Calculated properties

| Crystal | Theory | Remark | Atomic adsorption energy with respect to the isolated atom (negative means binding) [eV] |
|---|---|---|---|
| single Cu adatom on the Mo(110) surface whose outermost layer is one-quarter Mn | RPBE | the same calculation in r2SCAN+rVV10 missed its lab check on metal adatoms; the added element's arrangement is assumed | -2.922 |